Computed values

Formula	Symmetry	Functional	Remark	Excess enthalpy over a mechanical mixture of P4̄2m MgCdZn₂S₄ and P4̄2m MgCdZn₂Te₄ [meV atom⁻¹]
MgCdZn2TeS3	Cm	HSE06	doubtful: it includes the strain energy of another functional's geometry	44.19
MgCdZn₂Te₂S₂	P2, no. 3	HISS	doubtful: it includes the strain energy of another functional's geometry	57.05
MgCdZn₂Te₃S	Cm, no. 8	HISS	doubtful: it includes the strain energy of another functional's geometry	38.29